{"compound": "Al3Pt2", "space_group": "P-3m1, no. 164", "system": "V(Pt) center", "method": "PBEsol + defect scattering theory", "remark": "not checked against measurements; spin-orbit coupling would change it", "Tr(Δρ0)/(3c) (c → 0) [μΩ cm per at.%]": 13.6}